Simulation summary

Q: What does DFT (r2SCAN) give for cubic CaHfRh2 (space group Fm-3m)?
A: The ρ_calc is 9.87 g cm⁻³, the E_hull (compound itself excluded from the hull) is 133 meV/atom, the cohesive energy is 5.47 eV per atom and the N(EF) is 0.33 per eV per atom.

Task: estimate the r2SCAN+rVV10 result for tetragonal KAuCl3 (space group I4/m).
Answer: cell volume per atom 27.2 A^3/atom